Within r2SCAN on HSE06 geometries, Pt on Si's site in 4H-SiC (space group P63mc) (4H polytype, charge -2, spin 1, on the hexagonal site of Si, about C3v symmetry, nucleus: C with 4 Si at 1.86 to 1.90 Å, 4.78 Å from the atom with the most spin, mean of 3 alike) (remark: the ground state is unsure; in a test radical the isotropic part was over 25% off the all-electron value) is found to have an isotropic ¹³C hyperfine coupling a of 2.06 MHz and an axial ¹³C hyperfine coupling b (A∥ = a + 2b) of 0.29 MHz. Within r2SCAN on HSE06 geometries, v_{C}-Mg_{C} in diamond (C) (charge -3, spin 1/2, about Ci symmetry, nucleus: C with 4 C at 1.53 to 1.55 Å, 2.43 Å from the atom with the most spin, mean of 2 alike) (remark: in a test radical the isotropic part was over 25% off the all-electron value) is found to have an isotropic ¹³C hyperfine coupling a of 12.7 MHz and an axial ¹³C hyperfine coupling b (A∥ = a + 2b) of 1.82 MHz.